Computed values

Q: What does DFT (r2SCAN) give for neutral Ge_{Ru} in cubic GeRu (Pm-3m, No. 221) (Ru-rich environment, 32 atoms per supercell) (remark: doubtful)?
A: The formation energy E_f is 4.1 eV.

Q: What does PBE+D3 give for a sheet of CuSnO2 (P4mm) (3 layers) (remark: doubtful)?
A: The work function Φ is 5.2 eV.

Q: What does DFT-PBEsol give for Fe substituting for Pd in ThPd4Al8 (C2/m) (1 in 8)?
A: The N(E) within ~0.4 eV of EF is 0.391 states/eV per atom.

Q: What does DFT-PBE give for the (110) face of cubic AlSb (6.6 Å slab)?
A: The CBM depth below vacuum is 4.9 eV.
In the lab, it shows an electron affinity of 3.65 eV (single crystal, (110) face, photoelectric threshold minus gap).

Task: estimate the DFT (LDA) result for the (010) face of monoclinic HfO2 (P2_1/c, No. 14) (10.3 Å slab).
Answer: ionization potential (IP) 3.8 eV

Q: What does SevenNet-l3i5 (machine-learned potential) give for tetragonal NbSe16Ta2V (I422, No. 97)?
A: The max. Γ phonon freq. (computed cell) is 217.8 cm-1 and the formation energy referenced to the P422 phases of TaNbSe8 and TaVSe8 is 4.906 meV per atom.

Q: What does DFT (LDA) give for Ga_{Si} in alpha-cristobalite O2Si (substituted fraction x = 1/8) (remark: doubtful)?
A: The ΔE_sub is 6.0 eV.

Task: estimate the DFT-PBEsol result for the (001) face of monoclinic OsSbSe (P2_1/c, No. 14) (11.8 Å slab).
Answer: nearest-neighbor distance averaged over all atoms 2.468 Å, z_max − z_min of the slab's atomic positions 10.02 Å and min. internuclear distance 2.368 Å